r2SCAN run on TaW8 in I4/mmm, no. 139, neutral Ta-on-W antisite defect (next to 8 W), cell size N_atoms = 27 finished: mean outward shift of the defect site's first shell of neighbours = 0.018 Å, largest shift of a host atom = 0.019 Å
PBEsol run on ordered Sc0.2In0.4Al0.4N in Cm, no. 8, neutral In-on-Al antisite defect (site 2 of 2), 30 atoms per supercell, pure elements as reference finished: formation energy = 2.94 eV